When Hg4As5P3 (space group P1) is calculated with DFT (r2SCAN) (remark: doubtful), the mean electronic relative permittivity is 13.56 and the long-wavelength refractive index (mean over directions) is 3.682.
When ordered Mg0.5Zn0.5S0.25Se0.75 (space group R3m, no. 160) is calculated with LDA+U, the computed smallest direct gap is 1.747 eV.